{"compound": "Cu4Mo5O17", "space_group": "P-1", "system": "(100) surface", "method": "r2SCAN", "surface energy σ [J m⁻²]": 0.36}
{"compound": "MgTeO4(0 1 1) slab", "space_group": "P21/c", "method": "r2SCAN", "valence band maximum below the vacuum level [eV]": 8.01}
{"compound": "cesium iron oxide (Cs3FeO3)", "space_group": "P21/c", "method": "r2SCAN", "largest site-resolved magnetic moment [μ_B]": 3.53, "spontaneous magnetization [T]": 0.00, "energy gain of the FM state over the most stable alternative spin configuration [meV per magnetic atom]": -77}
{"compound": "Pb2Na2Ge2O7", "space_group": "P-3", "method": "AFQMC on cohesion (against r2SCAN)", "change in cohesive energy on going from DFT to auxiliary-field QMC [eV atom⁻¹]": 0.09}
{"compound": "strontium nitride", "space_group": "P-3m1", "experiment": "Sr3N2 (phase not stated): formation enthalpy = -93.4 kcal/mol (298 K)", "method": "r2SCAN", "formation energy [eV atom⁻¹]": -0.59}
{"compound": "barium tantalum oxide (Ba2Ta2O7)", "space_group": "Cmcm", "system": "temperature: 1600", "method": "PET-MAD, by classical dynamics at 300 K", "coefficient of linear thermal expansion (CLTE) at room temperature from MD simulations using a universal machine-learning potential [×10⁻⁶ K⁻¹]": 11.8}
{"compound": "ordered GaSb0.25As0.75", "space_group": "P-43m", "method": "r2SCAN+rVV10", "formation energy [eV atom⁻¹]": -0.35}
{"compound": "intermetallic TiIn(1 0 1) slab", "space_group": "P4/mmm", "method": "r2SCAN", "WF [eV]": 4.29}
{"compound": "titanium manganese silicide (Ti2Mn3Si)", "space_group": "P63/mmc", "system": "(11-20) facet", "method": "r2SCAN", "surface energy σ [J m⁻²]": 2.10}
{"compound": "Co2MnSn", "space_group": "Fm-3m", "method": "PBEsol", "modulus of rigidity (G) [GPa]": 89, "elastic modulus (E) [GPa]": 231}
{"compound": "Sc3In", "space_group": "Pm-3m", "method": "r2SCAN", "modulus of rigidity (G) [GPa]": 44, "elastic modulus (E) [GPa]": 107}
{"compound": "diphosphorus tetrachloride", "space_group": "P-1", "method": "evGW0", "computed E_gap [eV]": 4.98}